DFT results

Calculations on one S atom captured by the Ti monovacancy in tetragonal Ti<sub>2</sub>N (P4<sub>2</sub>/mnm) (S next to 5 Ti and 4 N) with r²SCAN yield a vibrational energy ħω of S in the fixed host (lowest of three modes) of 34 meV, a vibrational energy ħω of S in the fixed host (middle of three modes) of 40 meV and a vibrational energy ħω of S in the fixed host (highest of three modes) of 51 meV. Calculations on S at an interstitial site (S<sub>i</sub>) in cubic Co (Fm-3m) (ferromagnetic, most stable site, S next to 6 Co) with RPBE yield a vibrational energy ħω of S in the fixed host (lowest of three modes) of 52 meV, a vibrational energy ħω of S in the fixed host (middle of three modes) of 52 meV and a vibrational energy ħω of S in the fixed host (highest of three modes) of 52 meV.